Mg on Al's site next to Mg on Al's site in θ-Al2O3 (space group C2/m) (charge 0, spin 1, on the Al site with 6 O at a mean 1.93 Å and the Al site with 6 O at a mean 1.93 Å, about Ci symmetry, nucleus: Al with 6 O at 1.87 to 1.96 Å, 1.96 Å from the atom with the most spin, mean of 2 alike) was studied in DD-PBE0 on HSE06 geometries, where its ²⁷Al C_Q equals 5.38 MHz and its spin density integrated over the atom's Voronoi cell equals -0.006 electrons.
Cr on Al's site in wurtzite AlN (space group P63mc) (charge +2, spin 1/2, about Cs symmetry, nucleus: Al with 4 N at 1.86 to 1.99 Å, 3.11 Å from the atom with the most spin, mean of 4 alike) was studied in DFT-HSE06, where its ²⁷Al C_Q equals 9.67 MHz, its η_EFG equals 0.22, its spin density integrated over the atom's Voronoi cell equals 0.005 electrons, its PAW-sphere s spin population of the atom equals 0.001 electrons and its p-projected spin magnetization within the atom's PAW sphere equals 0.003 electrons.